orthorhombic Mg₂CdY₃PtCu₂ (No. 38)
functional: DFT-r2SCAN
589 nm reflectivity: 59.34 %
589 nm refractive index: 2.103
extinction coefficient at 589 nm: 3.325
193 nm refractive index: 1.244
extinction coefficient at 193 nm: 1.771